Simulation summary

r2SCAN shifted to the HSE06 gap run on MgGa2HfO6 [#146] finished: n(E ⊥ c) at 589 nm = 1.97, c-axis refractive index at 589 nm = 1.93
r²SCAN run on Sc2RuP [Amm2] finished: free-carrier plasma frequency = 3.12 eV, rms Fermi velocity ⟨v_F²⟩^(1/2) = 3.45 ×10⁵ m/s, ρλ = 18.6 ×10⁻¹⁶ Ω m², smallest principal plasma frequency = 2.50 eV, ωp,max = 3.76 eV, ρλ product along the best axis = 14.7 ×10⁻¹⁶ Ω m²
r²SCAN run on MgNbFe4 [#216] finished: reflectance at 450 nm = 54 %, reflectance at 550 nm = 59 %, reflectance at 633 nm = 56 %, reflectance at 650 nm = 55 %
r²SCAN run on IrPd2Zn3Ga3 [#189] finished: ε2^inter(3 eV) = 11, ε2^inter(5 eV) = 8.4
HSE run on Cs3ErY2Te6 [#12] (remark: 4f levels left out) finished: computed Eg (direct) = 2.59 eV, computed E_gap with SO coupling = 1.64 eV, computed direct band gap with SOC = 2.46 eV
r²SCAN run on Y6AuSe2S3 [#12] finished: atomic volume = 22.9 Å³ per atom
r²SCAN run on LaPt4Zn [#187] finished: electric field gradient Vzz at La = 7.84 ×10²¹ V/m², ηQ(La) = 0.00, magnitude of the La quadrupole coupling constant = 39.0 MHz, highest La NQR frequency = 8.37 MHz, electric field gradient Vzz at Zn = -9.03 ×10²¹ V/m², ηQ(Zn) = 0.00
r²SCAN run on LuNiC2 [#38] finished: average QTAIM charge of Lu = 1.85 e, average QTAIM charge of Ni = 0.12 e, average QTAIM charge of C = -0.98 e